Pt4Se5STe2, sheet by PBE+D3(BJ) → mixing energy relative to isostructural Pt$_{2}$Se$_{3}$Te and Pt$_{2}$S$_{3}$Te sheets -1.410 meV per atom
Pt$_{4}$Se$_{3}$S$_{3}$Te$_{2}$, free-standing 2D crystal by LDA (remark: doubtful: it includes the strain energy of another functional's geometry) → mixing energy relative to isostructural Pt$_{2}$Se$_{3}$Te and Pt$_{2}$S$_{3}$Te sheets 2.357 meV per atom